DFT results

With the study of a defect (r²SCAN, against HSE06's band edges), we obtain for an interstitial H atom in F2 O4 Te1 Y4 (I4/mmm) a defect formation enthalpy at mid-gap E_F under the growth conditions most favourable to the defect of 1.50 eV.